Compound & Symmetry & System & Theory & Remark & Result & observed \\
\hline
rhombohedral Mg₂CdZn₅O₈ & R3m, rhombohedral & v_{O}⁰ defect (site 8 of 8), 48-atom simulation cell, with respect to the elemental phases & PBEsol & - & formation energy 1.81 eV & - \\
HfZr2SnO8 & P-42m & - & AM05 & - & calculated E_g 3.71 eV & - \\
orthorhombic Ca₂Ni₂Zn & Immm, orthorhombic & (100) surface plane, 4.1 Å thick film & rev-vdW-DF2 & - & E_vac − E_F 3.30 eV & - \\
cubic MgHfNiCu & F4̄3m, cubic & (110) surface plane, 4.4 Å thick film & SG4 & - & calculated E_g 0.00 eV & - \\
BeCdSnSiP4 & I-4 & - & vdW-DF3-opt1 & - & cell volume per atom 20.6 Å3/atom & - \\
tetragonal Ir₂ZnGa & P4/mmm, tetragonal & (110) surface plane, 10.6 Å thick film & HISS & doubtful & density of states within about 0.2 eV of the Fermi energy 0.263 states/eV per atom & - \\
tetragonal Zr₂NbPd & P4/mmm, tetragonal & - & HSE06 & doubtful: it includes the strain energy of another functional's geometry & ΔH_f -0.37 eV per atom & - \\
monoclinic Sb₂STe₂ & Pm, monoclinic & - & r²SCAN+rVV10 & doubtful: the gap is so narrow that the bands may be inverted & electron effective mass m* 0.14 m₀ & - \\
tetragonal GaAl₂BN₄ & I4̄, tetragonal & (100) surface plane, 6.3 Å thick film & r2SCAN & doubtful: a missing or small moment may come from starting with too little spin, or none & E_vac − E_F 5.99 eV & - \\
SrAl4O7 & C2/c & - & DD-RSH-CAM & - & calculated widest band gap in the vicinity of the Fermi level 8.072 eV; calculated electronic gap between occupied and empty levels 8.072 eV & SrAl4O7 (C2/c): optical gap = 5.11 eV (powder, doped with 15% Dy3+, combustion synthesis, UV absorption) \\
tetragonal Mg₂PdSn₂ & I4₁/amd, tetragonal & (101) surface plane, 9.1 Å thick film & r²SCAN+rVV10 & - & density of states within about 0.2 eV of the Fermi energy 0.196 states/eV per atom & - \\
trigonal Sr₃Pt & P312, trigonal & - & HSEsol+SOC & - & density of states within about 0.4 eV of the Fermi energy 0.501 states/eV per atom & - \\
CrZn₄ & - & thin film exposing the (110) face, approx. thickness: 13 Å, orientation: {210} (parent cubic basis), substitution: Cd for outermost Zn & PBEsol & doubtful: the result may have an error that comes from the set-up or the analysis & maximum site-projected spin moment 3.316 Bohr magnetons & - \\
trigonal MgHg₂Zn₅S₈ & P3m1, trigonal & Sb_{Zn} defect (site 4 of 5), substituted fraction x = 1/15 & TPSSh & - & calculated widest band gap in the vicinity of the Fermi level 0.864 eV; total spin moment per cell 1 Bohr magnetons; maximum site-projected spin moment 0.427 Bohr magnetons & - \\
tetragonal MoFeIr₆ & P4/mmm, tetragonal & v_{Mo}⁰ defect, 32-atom host supercell & r²SCAN+rVV10 & not the ground state; doubtful & total spin moment per cell 14.72 Bohr magnetons & - \\
rhombohedral Ca₂FeWO₆ & R3, rhombohedral & - & PBEsol+DMFT & - & maximum long-time d-shell magnetic moment in the paramagnetic phase 3.786 Bohr magnetons; instantaneous d-shell moment (maximum over sites) 3.824 Bohr magnetons & - \\
monoclinic Ba₂SnP₂ & P2₁/c, monoclinic & - & r2SCAN & - & electron effective mass m* 0.55 m₀ & - \\
tetragonal Ir₂Zn₂B & P4/mbm, tetragonal & (100) surface plane, 5.7 Å thick film & HSE06 & - & calculated E_g 0.00 eV & - \\
tetragonal CrPd₄ & I4/m, tetragonal & - & MS1 & not the ground state & total magnetic moment per atom 0.67 μ_B/atom & - \\
LaYO2Te & I4mm & - & r2SCAN & - & ΔH_f -3.27 eV per atom & - \\
monoclinic La₂CuSi₂ & C2/m, monoclinic & - & PBEsol & - & ΔH_f -0.68 eV per atom & - \\
ZrTi2Fe3 & P4/mmm & (110) surface, 8.4 Å film & LDA & - & density of states within about 0.2 eV of the Fermi energy 1.075 states/eV per atom; maximum site-projected spin moment 0.000 Bohr magnetons & - \\
orthorhombic CdHgS₂ & Pna2₁, orthorhombic & (100) surface plane, 10.8 Å thick film & HSE06 & - & ionization energy 6.28 eV & - \\
monoclinic K₄CuAgSb₂ & C2/m, monoclinic & - & HSE06 & - & mean Ag–neighbor distance (2 nearest neighbors) 2.694 Å; mean Cu–neighbor distance (2 nearest neighbors) 2.532 Å & - \\